Computed values

Formula; Symmetry; Method; Elastic shear modulus [GPa]; Elastic modulus (E) [GPa]; ν; Density [g/cm³]; Inverse volume compressibility [GPa]; Elastic anisotropy index Aᵁ
ScRhIn2; I4/mmm, no. 139; DFT-r2SCAN; 41.3; 107; 0.30; 7.96; 88.4; 0.43